Compound	Symmetry	Case	Method	Longitudinal modulus M passed to AMSET [GPa]
Hg2GeTe4	I-4	temperature: 600, bands: hse06, carriers: holes, doping: 19	strained cells' stresses (r2SCAN+rVV10)	54
Sr4Sb2Te	I-42d, no. 122	temperature: 300, bands: hse06, carriers: electrons, doping: 19	strained cells' stresses (r2SCAN+rVV10)	67
AgAuAs2Te2	P21/c	temperature: 600, bands: hse06, carriers: holes, doping: 19	strained cells' stresses (r2SCAN+rVV10)	57
Au3SbS3	R3c, no. 161	temperature: 600, bands: hse06, carriers: electrons, doping: 19	strained cells' stresses (r2SCAN+rVV10)	65